Computed values

crystal  space group  case  theory  remark  energy of substitution [eV]
YTl2BiS4 (yttrium thallium bismuth sulfide)  #10  substitutional Pb impurity at the Bi site (PbBi), substituted fraction x = 1/4  WC  doubtful: it includes the strain energy of another functional's geometry  0.42
Ag4Zn  C2/m  Cu substituting for Ag, 1 in 24  WC  doubtful: it includes the strain energy of another functional's geometry  0.26
CaRhN  P42/mmc  Ga substituting for Rh, 1 in 8  MACE-MPA-0 (machine-learned potential)  -  0.03
Au3Ag12Cu intermetallic  #123  substitutional Pb impurity at the Ag site (PbAg) (site 1 of 5), substituted fraction x = 1/24  r²SCAN+SOC  doubtful: it includes the strain energy of another functional's geometry  0.51
rocksalt SnTe  #225  substitutional S impurity at the Te site (STe), substituted fraction x = 1/16  GGA-PBEsol  doubtful  -0.05
Li2SnGeS4  Cm  Bi substituting for Sn, 1 in 4  SevenNet-l3i5 (machine-learned potential)  -  0.49
CaLaPdCu  Amm2  Y substituting for La, 1 in 6  BEEF-vdW  doubtful: it includes the strain energy of another functional's geometry  -0.01
Li4Ca3Si2N6  #12  substitutional P impurity at the N site (PN) (4-fold site), substituted fraction x = 1/12  GGA-PBEsol  -  1.68
Ca2Al2O5  Ima2  Ru substituting for Al (4-fold site), 1 in 8  GGA-PBEsol  -  7.79
LaCr4Al8 intermetallic  #12  substitutional Si impurity at the Al site (SiAl) (14-fold site), substituted fraction x = 1/16  DFT-LDA  doubtful: it includes the strain energy of another functional's geometry  -0.34
ordered Ge0.75Si0.25  #5  substitutional Al impurity at the Si site (AlSi) (next to 3 Ge and 1 Si), substituted fraction x = 1/6  optB88-vdW  doubtful: it includes the strain energy of another functional's geometry  0.10
La2Pt4SnSi3 (lanthanum platinum tin silicide)  #21  substitutional Ga impurity at the Si site (GaSi) (5-fold site), substituted fraction x = 1/9  r²SCAN+rVV10  -  0.14
TaRuNi4  F-43m  Rh substituting for Ru, 1 in 4  PET-OMat-S (machine-learned potential)  -  -0.62
Ta2Pt3S2Se8  #2  substitutional Bi impurity at the Ta site (BiTa), substituted fraction x = 1/4  r²SCAN+D3(BJ)  -  2.54
2H-SnS2  P-3m1  Co substituting for Sn, 1 in 9  rVV10  -  0.70
A15 Nb3Te  -  substitutional In impurity at the Nb site (InNb), substituted fraction x = 1/24  GGA-PBEsol  -  2.31
Yb3Cu4Si4 (ytterbium copper silicide)  #12  substitutional As impurity at the Si site (AsSi) (6-fold site), substituted fraction x = 1/12  GGA-PBEsol  doubtful: two programs disagree under PBEsol  -0.55
CrCuAl2 intermetallic  #123  substitutional Fe impurity at the Cr site (FeCr), substituted fraction x = 1/8  GGA-PBEsol  -  -0.44
Ga4Al4P7As  #8  substitutional Si impurity at the P site (SiP) (site 6 of 7), substituted fraction x = 1/21  DFT-LDA  doubtful: it includes the strain energy of another functional's geometry  2.41
MgAl2O4 (magnesium aluminum oxide)  #63  substitutional Rh impurity at the Al site (RhAl), substituted fraction x = 1/12  PET-OMat-S (machine-learned potential)  -  6.18
CaTl2O4 (calcium thallium oxide)  #63  substitutional Ge impurity at the Tl site (GeTl), substituted fraction x = 1/12  r²SCAN  -  -2.30
Mg3Ru3Ga2B (magnesium ruthenium gallium boride)  #157  substitutional Pb impurity at the Mg site (PbMg), substituted fraction x = 1/9  r²SCAN  -  1.65
Ta3Zn2N  P4132  C substituting for N, 1 in 4  HSE  doubtful: it includes the strain energy of another functional's geometry  1.27
CaY2ZrP4 (calcium yttrium zirconium phosphide)  #10  substitutional Ti impurity at the Y site (TiY) (site 2 of 2), substituted fraction x = 1/8  GGA-PBEsol  -  0.77